First-principles data

Compound	Case	Theory	Remark	Result
clean (100) facet of the cubic polymorph of TaN (distorted structure)	surface Ta atom (bonded to 5 N, and to Zn and C of the adsorbate; 0.6 Å below the adsorbate-free surface's top heavy atom; one of 2 alike) beside intact adsorbed ZnEt2, areal coverage of 0.65 per square nanometer	RPBE ΔSCF on r²SCAN+rVV10 geometries	its lab check passed, but had no case like this; the thin slab distorts; the surface is metastable, as it has a lower form; the slab is probably too thin, so it may be 0.4 eV off; its calibration, in a metal, may not carry over	Ta 4f7/2 binding energy (referenced to the Fermi level, calibrated to one measured line) 23.73 eV
pristine tantalum (110) substrate	surface Ta atom (bonded to 2 H and 10 Ta, and to Si of the adsorbate; 0.1 Å above the adsorbate-free surface's top heavy atom) beside reacted SiH4 (split into SiH (on Ta) and 3 × H (on Ta)), areal coverage of 0.81 per square nanometer	PBEsol ΔSCF on r²SCAN+rVV10 geometries	its lab check passed, but had no case like this; other products may be lower	Ta 4f7/2 binding energy (referenced to the Fermi level, calibrated to one measured line) 22.28 eV; Ta 4f7/2 binding energy shift relative to the substrate peak 0.71 eV